ωB97M-V/SMD//B3LYP-D4 with no outer waters predicts that [Sc(HO2)3(H2O)3](aq) (distorted dodecahedral, singlet, ligand bound by 3 O and 2 OH, protonated at O and coordinated O ×2; ligand, in any protonation state: peroxide) has a lowest Wiberg bond order from Sc to the ligand's O of 0.50, a highest Wiberg bond order from Sc to the ligand's O of 0.52, a Wiberg bond order from Sc to the ligand's OH of 0.24, a lowest Wiberg bond order from Sc to water of 0.26 and a highest Wiberg bond order from Sc to water of 0.28.